First-principles data

| Formula | Case | Functional | Remark | Result |
|---|---|---|---|---|
| CH₃OH/Ru(0001) precovered with dmpd at a density of 1.3 nm⁻² | 1.59 nm² cell, dmpd: 2,4-dimethylpentadienyl | RPBE//rev-vdW-DF2 | the same calculation in rev-vdW-DF2 missed its lab check on clean surfaces | adsorption energy ΔE_ads (exothermic negative) 0.05 eV |
| Al(acac)(CH₃)₂ adsorbed on Al/Ru-terminated RuAl(110) | acac: acetylacetonate | rev-vdW-DF2 | this method missed its lab check | adsorption energy ΔE_ads (exothermic negative) -2.41 eV; energy of formation from Al(s), CH₄(g), H₂O(g) and H₂(g) 2.26 eV |
| (CH₃)₃CNH₂ on Cp-precovered Rh(111) (1.9 Cp/nm²) | lateral cell area: 1.57 nm² | RPBE//rev-vdW-DF2 | the same calculation in rev-vdW-DF2 missed its lab check on clean surfaces | adsorption energy ΔE_ads (exothermic negative) 0.10 eV |
| PH₃ on the clean rutile GeO₂(110) surface | molecularly adsorbed at 0.93 per nm² | RPBE-D3//r²SCAN+rVV10 | not checked against measurements; depends on the slab's thickness | adsorbate binding energy Eb (more negative = stronger binding) -0.95 eV |
| Ir(CH₂CHCH₂)(CO)₃ on Ir(100) | - | RPBE//rev-vdW-DF2 | the same calculation in rev-vdW-DF2 missed its lab check | adsorption energy ΔE_ads (exothermic negative) -2.99 eV; energy of formation from Ir(s), CH₄(g), H₂O(g) and H₂(g) 6.93 eV |
| CoCp2 adsorbed on amorphous HfO2 with 6.7 F per nm² | molecularly adsorbed at 0.84 per nm² | RPBE-D3//r²SCAN+rVV10 | not checked against measurements; one small patch, and a learned potential made the glass; the surface is metastable, as it has a lower form | adsorbate binding energy Eb (more negative = stronger binding) -0.99 eV |
| MoO2Cl2 adsorbed on Si-terminated tetragonal MoSi2(112) precovered with 6.5 CH3 per nm² | 1.24 nm² cell | r²SCAN+rVV10//rev-vdW-DF2 | the same calculation in rev-vdW-DF2 missed its lab check on clean surfaces; the surface itself rearranges; the layer rearranges into a higher form than its reference, and a lower one may exist; it may split as it lands; the layer has a lower arrangement that the search missed; may include a further rebuilding of the surface | adsorption energy ΔE_ads (exothermic negative) -3.01 eV |
| CH₃CHCHC(CH₃)O adsorbate on NiAl(100), Al-terminated | - | optB88-vdW//rev-vdW-DF2 | the same calculation in rev-vdW-DF2 missed its lab check | adsorption energy ΔE_ads (exothermic negative) -3.45 eV; formation energy referenced to gas-phase CH₄, H₂O and H₂ 1.86 eV |
| Mo(N(CH3)2)4 adsorbed on Mo(110) precovered with 14.3 Al per nm² | 1.75 nm² cell | rev-vdW-DF2 | this method missed its lab check on clean surfaces | adsorption energy ΔE_ads (exothermic negative) -1.02 eV |
| ZnEt2 adsorbed on bare anatase TiO2(001) | molecularly adsorbed at 0.78 per nm² | HSE06-D3//r²SCAN+rVV10 | not checked against measurements; the real surface's reconstruction is left out; the surface is metastable, as it has a lower form; at best metastable, as a reacted form is lower in r2SCAN+rVV10; a bond of the surface opens | adsorbate binding energy Eb (more negative = stronger binding) -1.76 eV |